Computed values

compound & case & method & remark & thermochemical onset at 0 K [eV] \\
\hline
the gas-phase dissociative electron attachment e⁻ + tBuCHO → (CH3)3CCO + H⁻ & parent molecule: 2,2-dimethylpropanal & r2SCAN-D4//ωB97X-D3(BJ) & not checked against measurements & 2.94 \\
reaction Ru(O₂CH)₃(g) + e⁻ → Ru(O₂CH)₂⁺(g) + O₂CH⁻(g) + e⁻ & - & ωB97M-V//ωB97X-D3(BJ) & not checked against measurements & 8.52 \\
process SF₃Cl(g) + e⁻ → SF₃(g) + Cl⁺(g) + 2e⁻ & - & ωB97M-V//ωB97X-D3(BJ) & not checked against measurements & 15.39 \\
gas-phase dissociative ionization e⁻ + HiPr-amd → (CH3)2CHNC(CH3)NH⁺ (rearranged) + iPr + 2 e⁻ & parent molecule: N,N'-diisopropylacetamidine & ωB97M-V//ωB97X-D3(BJ) & - & 9.02 \\
the gas-phase dissociative electron attachment e⁻ + CH2FCH2F → CH2FCHF⁻ (as loosely held pieces) + H & parent molecule: 1,2-difluoroethane & ωB97M-V//ωB97X-D3(BJ) & not checked against measurements & 2.08 \\
gas-phase dissociative electron attachment e⁻ + SiMe(OH)2 → Si(OH)2 + CH3⁻ & - & B2GP-PLYP-D3(BJ)//ωB97X-D3(BJ) & not checked against measurements & 1.75 \\
gas-phase dissociative ionization e⁻ + SiH(NHMe) → Si(NHMe)⁺ + H + 2 e⁻ & - & ωB97M-V//ωB97X-D3(BJ) & not checked against measurements & 9.70 \\
gas-phase dissociative ionization e⁻ + Ni(C2Me2)(CO)3 → Ni(C2Me2)(CO)2 + CO⁺ + 2 e⁻ & C2Me2: 2-butyne & ωB97M-V//ωB97X-D3(BJ) & not checked against measurements & 14.54 \\
the gas-phase ion-pair formation e⁻ + MnOCl → MnO⁺ + Cl⁻ + e⁻ & - & PBE0-D3(BJ)//ωB97X-D3(BJ) & not checked against measurements & 8.83 \\
gas-phase dissociative electron attachment e⁻ + tBuSH → tBu⁻ + SH & parent molecule: tert-butanethiol & ωB97M-V//ωB97X-D3(BJ) & not checked against measurements & 3.18 \\
gas-phase ion-pair formation e⁻ + SiEtF2 → SiF2⁻ + C2H5⁺ + e⁻ & - & PBE0-D3(BJ)//ωB97X-D3(BJ) & not checked against measurements & 9.46 \\
gas-phase dissociative electron attachment e⁻ + MoCl4(NCMe) → MoCl4⁻ + MeCN & NCMe: acetonitrile & r2SCAN-D4//ωB97X-D3(BJ) & not checked against measurements & -1.71 \\
the gas-phase dissociative ionization e⁻ + B(iPr)Cl2 → BCl2⁺ + iPr + 2 e⁻ & - & B2GP-PLYP-D3(BJ)//ωB97X-D3(BJ) & not checked against measurements & 11.45 \\
the gas-phase ion-pair formation e⁻ + InH2(NMe3) → InH2⁻ + NMe3⁺ + e⁻ & - & r2SCAN-D4//ωB97X-D3(BJ) & not checked against measurements & 6.95 \\
the gas-phase dissociative ionization e⁻ + SiH2FCl → SiH2Cl⁺ + F + 2 e⁻ & - & r2SCAN-D4//ωB97X-D3(BJ) & not checked against measurements & 14.46 \\
the gas-phase dissociative ionization e⁻ + AsClBr → AsBr + Cl⁺ + 2 e⁻ & - & ωB97M-V//ωB97X-D3(BJ) & not checked against measurements & 16.13 \\
Cl atom elimination from SnCl₃(NSi₂H₆) upon gas-phase electron capture to leave the SnCl₂(NSi₂H₆)⁻ anion & - & PBE0-D3(BJ)//ωB97X-D3(BJ) & not checked against measurements & -0.25 \\
gas-phase ion-pair formation e⁻ + Rh(EtCp)(C2H4) → Rh(C2H4)⁺ + EtCp⁻ + e⁻ & - & PBE0-D3(BJ)//ωB97X-D3(BJ) & not checked against measurements & 8.64 \\
process RuO₂I₂(g) + e⁻ → RuO₂I(g) + I⁺(g) + 2e⁻ & - & ωB97M-V//ωB97X-D3(BJ) & not checked against measurements; includes a large, rough spin-orbit shift & 11.74 \\
the gas-phase dissociative ionization e⁻ + SiMe(NH2)3 → Si(NH2)3 + CH3⁺ + 2 e⁻ & - & ωB97M-V//ωB97X-D3(BJ) & not checked against measurements & 13.83 \\
the gas-phase dissociative electron attachment e⁻ + NSi2H6 → SiH3NSiH2⁻ + H & parent molecule: disilylaminyl radical & CCSD(T)//ωB97X-D3(BJ) & not checked against measurements & 0.67 \\
Cl atom elimination from AlCl₂(OSiH₃) upon gas-phase electron capture to leave the AlCl(OSiH₃)⁻ anion & - & B2GP-PLYP-D3(BJ)//ωB97X-D3(BJ) & not checked against measurements & 2.91 \\
gas-phase electron-impact dissociative ionization e + SiHClI₂ → SiHClI⁺ + I + 2e & - & PBE0-D3(BJ)//ωB97X-D3(BJ) & not checked against measurements & 10.67 \\
gas-phase dissociative electron attachment e⁻ + Ru(PhEt) → Ru⁻ + PhEt & PhEt: ethylbenzene & B2GP-PLYP-D3(BJ)//ωB97X-D3(BJ) & not checked against measurements; an atom's spin-orbit lowering may be too small & 1.28 \\